Simulation summary

| Compound | Symmetry | Case | Method | Cell volume per atom [A^3/atom] |
|---|---|---|---|---|
| BaCaZr2O6 | Imm2 | -2.25% uniaxial strain parallel to [100] | PET-OMat-S (machine-learned potential) | 14.1 |